Simulation summary

We ran PBEsol + Landauer transport on the Ta-decorated bcc Mo Σ11(113)[1$\bar{1}$0] symmetric tilt GB (occupying Mo lattice sites, 3.04 solutes per nm²) (remark: the same calculation in r2SCAN missed its lab check on pure metals' clean boundaries; may not be converged) and found that its specific resistance added to the clean boundary's is -0.025 fΩ m², its specific resistance is 0.792 fΩ m², its mean electron reflection probability is 49.9 % and its Landauer conductance per area is 0.6303 ×10¹⁵ S/m².

We ran r2SCAN on Zn at a substitutional site next to interstitial H (Zn$_{\mathrm{Si}}$–H$_{\mathrm{i}}$) in diamond cubic Si (charge 0, C1 but nearly Cs symmetry, atom: the defect's H, with 1 Si and 1 Zn as neighbours) and found that its bond angle Si-H-Zn is 159 degrees.

When the dissociation of ZrOCl⁻ into ZrO⁻ and Cl in the gas phase is calculated with ωB97M-V//ωB97X-D3(BJ) (remark: not checked against measurements; spin-contaminated), the dissociation energy at 0 K is 5.25 eV.

We ran r2SCAN on the I3 (T2) stacking fault on (0001) in SiC (P63mc) and found that its expansion normal to the fault is -0.018 Å and its step in an electron's potential energy across the fault (going towards the cation face) is -0.253 eV.

We ran r2SCAN ΔSCF on r2SCAN+rVV10 geometries on a surface N atom (bonded to 2 H and Si, and to Mo of the adsorbate; donating an H bond to N; level with the adsorbate-free surface's top heavy atom) beside the adsorbed product of the step Mo(CO)6 → Mo(CO)5* + CO on β-Si$_{3}$N$_{4}$ (0001) with surface densities of 6.0 nm⁻² for NH$_{2}$ and 6.0 nm⁻² for NH (θ = 0.67 nm⁻²) (remark: its lab check passed, but had no case like this; the product may have lower forms) and found that its core-level N 1s binding energy (from the vacuum level of the adsorbate-free surface, calibrated to one measured line) is 402.36 eV, its core-level N 1s binding-energy shift (relative to the substrate's own line) is 1.94 eV, its initial-state part of the N 1s shift (relative to the substrate's own line) is 1.46 eV and its final-state (screening) part of the N 1s shift (relative to the substrate's own line) is 0.48 eV.

When the second transition state in the aqueous cleavage of the Si-H bond of Si(GeH3)2(OH)-H (a cluster model of SiGe) by OH⁻ (3 further explicit waters, etchant at 1 mol/L, associative path; at this point: Si-H breaks) is calculated with ωB97M-V/SMD//B3LYP-D4, the Si-H Wiberg bond order (bond to the leaving group) is 0.11, the intrinsic atomic orbital charge on the central Si is 1.15 e and the intrinsic atomic orbital charge on the leaving H is -0.49 e.

When a Zn atom (bonded to 3 O; to 4 O without the defect; 2.74 Å from the defect) at interstitial H (charge -1; as a hydroxyl; nearest metals Ga at 2.4 Å, Ga at 2.5 Å, Zn at 2.5 Å, Zn at 2.7 Å and In at 2.9 Å) in low-density amorphous structure of InGaZnO$_{4}$ at 5.53 grams per cubic centimetre is calculated with LAK on r2SCAN geometries (remark: such values missed their lab check; a learned potential made the glass; metals trap two of the electrons, and in HSE06 such forms are almost never as stable as charge +1; includes a lasting rearrangement of the glass), the quadrupole coupling C_Q of ⁶⁷Zn is 53.7 MHz.

We ran r2SCAN+rVV10 on layer-ordered wurtzite AlN with Y on 25% of cation sites, filling one basal plane after the next adjacent one (Al$_{36}$Y$_{12}$N$_{48}$ supercell, cell shape and volume relaxed to zero stress) (remark: the cell is held, and may deform if free) and found that its mean Born effective charge of Y (perpendicular to c) is 3.48 e, its mean Born effective charge of Y (along c) is 2.46 e, its mean Born effective charge of Al (perpendicular to c) is 2.56 e, its mean Born effective charge of Al (along c) is 2.83 e, its mean Born effective charge of N (perpendicular to c) is -2.79 e and its mean Born effective charge of N (along c) is -2.74 e.